Calculated properties

We ran r2SCAN+rVV10 on a Cl atom (in Cl3Ti; bonded to Ti; one of 3 alike) of the adsorbed product of the step O-H* + TiCl4 → O-TiCl3* + HCl on amorphous Al<sub>2</sub>O<sub>3</sub> surface at a coverage of 7.2 OH per nm² (coverage 0.90 per nm²) (remark: one small patch, and a learned potential made the glass; the surface is metastable, as it has a lower form; the product may have lower forms) and found that its d(Cl–Ti) is 2.23 Å and its height h above the top non-H atom of the adsorbate-free slab is 0.5 Å.